Calculated properties

| Compound | System | Functional | Remark | Si–H bond distance in the adsorbate [angstrom] |
|---|---|---|---|---|
| SiH₄/Ir(211) precovered with hfac at a density of 1.6 nm⁻² | 1.82 nm² cell, hfac: hexafluoroacetylacetonate | rev-vdW-DF2 | it may split as it lands | 1.49 |
| SiH₄ on Si-terminated C54 TiSi₂(111) with preadsorbed C₆H₆ (1.7 nm⁻²) | 1.82 nm² cell | rev-vdW-DF2 | a pose with a barely broken bond is lower; an adsorbed state may be short-lived | 1.49 |